DFT-PBEsol predicts that CsBiRe₂O₈ (#164) (-1.5% biaxial strain in the (0001) plane) has an average volume per atom of 22 Å³ per atom.
DFT (LDA) predicts that MnFePd₃Ni₃ (#115) (+0.5% uniaxial strain along [110]) has a density of states within about 0.2 eV of the Fermi energy of 0.783 states/eV per atom, a spin polarization ratio near the Fermi energy of -44.55 % and a maximum spin magnetic moment on a single atom of 3.429 Bohr magnetons.
DFT-PBEsol predicts that TiAg₃ (#221) (remark: without LO-TO splitting) has a highest-frequency Γ mode without LO–TO splitting of 188 cm⁻¹.
MACE-MPA-0 (machine-learned potential) predicts that CrMnV₂O₈ (#12) (-0.5% biaxial strain in the (001) plane) has an average volume per atom of 13 Å³ per atom.
DFT-PBE gives Cu₁₂Sn₃Sb (#25) (-0.75% biaxial strain in the (001) plane) an average volume per atom of 15 Å³ per atom.
DFT-PBEsol predicts that Na₂YTe₂F (#65) has a hole effective mass (harmonic mean over directions) of 0.642 m_e.
rev-vdW-DF2 predicts that SnCdO₂ (#36) (at 1 GPa) (remark: doubtful: the gap is so narrow that the bands may be inverted) has a me* of 0.23 m_e.
DFT-PBE predicts that Ag6InSn (P4/mmm) (+1% biaxial strain in the (100) plane) (remark: doubtful) has a density of states within about 0.2 eV of the Fermi energy of 0.272 states/eV per atom.
DFT-PBEsol predicts that Ta₂As₃P (#8) (remark: without LO-TO splitting) has a highest-frequency Γ mode without LO–TO splitting of 347 cm⁻¹.
MACE-MPA-0 (machine-learned potential) predicts that NaLiBi₂O₆ (#65) has a ΔHf of -1.2 eV per atom.
PET-MAD-S 1.6 (machine-learned potential) gives HfZr₂NbO₈ (#25) (-1.5% uniaxial strain along [100]) an average volume per atom of 11 Å³ per atom.
DFT (r2SCAN) gives Fe2Co4InGe (R-3m) a maximum spin magnetic moment on a single atom of 3.039 Bohr magnetons.
DFT-PBEsol predicts that Yb (#194) (remark: doubtful: it includes the strain energy of another functional's geometry) has an energy relative to bcc of 9.32 meV/atom.
HSEsol predicts that CuMn₂S₄ (#227) (at 1.5 GPa) has a theoretical E_gap of 0.0 eV.
SevenNet-l3i5 (machine-learned potential) gives Sb₂MnFeO₆ (#146) (+3% uniaxial strain along [0001], other dimensions held) an E_strained − E_unstrained of 2.778 meV/atom and a uniaxial stress (+ tensile, − compressive) of 2.204 GPa.
PBE+D2 gives InGaS₂ (#160) (remark: doubtful: it includes the strain energy of another functional's geometry) a ΔHf of -0.5 eV per atom.